Simulation summary

We ran LAK ΔSCF on r2SCAN geometries on an O atom (neighbours Ga at 1.83 Å (which has 4 O), Zn at 2.00 Å (4 O), In at 2.06 Å (5 O)) in underdense amorphous InGaZnO₄ of density 4.75 g/cm³ (defect-free, quenched sample 7) (remark: not checked against measurements; a learned potential made the glass) and found that its core-level O 1s binding-energy shift (relative to its element's mean in the defect-free film) is 0.15 eV.

When an O atom (bonded to C and Hf; one of 4 alike) of intact adsorbed Hf(OiPr)4 on hydroxylated α-Al₂O₃ (0001) facet with bridge-bonded OH at a surface concentration of 15.3/nm² (coverage 0.73 per nm²) is calculated with HSE06 ΔSCF on r2SCAN+rVV10 geometries (remark: not checked against measurements), the core-level O 1s binding-energy shift (relative to O bonded to C and Hf in gaseous Hf(OiPr)4) is -0.81 eV.

When an O atom (bonded to 2 Si at 1.59 to 1.63 Å with an angle of 132°; 4.3 Å from the defect's centre; 0.9 Å into the amorphous SiO2 from the interface) at an O vacancy (charge -1; spin moment 1 μB; 2.7 Å into the amorphous SiO2 from the interface) in a stack of Si₃N₄ with an overlayer of SiO₂ is calculated with PBEsol ΔSCF on HSE06 geometries (remark: atoms' shifts narrowly missed their lab check; one small model of the interface; the mean of any spin-split line), the core-level O 1s binding-energy shift (relative to the same atom without the defect) is -0.75 eV.

We ran PBEsol ΔSCF on r2SCAN geometries on the (S_O + v_Si) complex in low quartz (SiO₂) (charge -2, atom: O with 1 Si at 1.62 Å and 1 S at 1.71 Å, 1.4 Å from the defect) (remark: such values missed their lab check) and found that its core-level O 1s binding-energy shift (relative to the perfect crystal) is -2.20 eV.

When an O atom (in C4CrO4; bonded to C; O-C 1.15 Å; one of 3 alike) of reacted Cr(CO)6 (split into C4CrO4 (on Ir) and 2 × CO (on Ir)) on bare Ir(111) (coverage 0.98 per nm²) is calculated with RPBE ΔSCF on r2SCAN+rVV10 geometries (remark: not checked against measurements; other products may be lower), the core-level O 1s binding-energy shift (relative to O bonded to C in gaseous Cr(CO)6, after adding the adsorbate-free surface's work function) is -2.65 eV.

We ran r2SCAN ΔSCF on HSE06 geometries on an O atom (bonded to 2 Si at 1.62 to 1.64 Å with an angle of 132°; 3.9 Å from the defect's centre; 1.7 Å into the Si from the interface) at a regular Si-Si bond with added H (charge -1; 0.5 Å into the Si from the interface) in a stack of Si(001) with an overlayer of SiO₂ (model 3) (remark: atoms' shifts narrowly missed their lab check; one small model of the interface; the passivant doesn't stay bonded at the defect; the named bond stays whole, and another breaks; includes this model's interface dipole) and found that its core-level O 1s binding-energy shift (relative to the mean line inside the amorphous SiO2 without the defect) is -1.89 eV.

We ran r2SCAN ΔSCF on r2SCAN+rVV10 geometries on an O atom (bonded to C and Si, and to Rh of the surface; one of 3 alike) of intact adsorbed Si(OEt)4 on bare Rh(111) (coverage 1.01 per nm²) (remark: not checked against measurements; the hole is probably overscreened in this small cell) and found that its core-level O 1s binding-energy shift (relative to O bonded to C and Si in gaseous Si(OEt)4, after adding the adsorbate-free surface's work function) is 0.43 eV and its final-state (screening) part of the O 1s shift (relative to O bonded to C and Si in gaseous Si(OEt)4, after adding the adsorbate-free surface's work function) is -2.33 eV.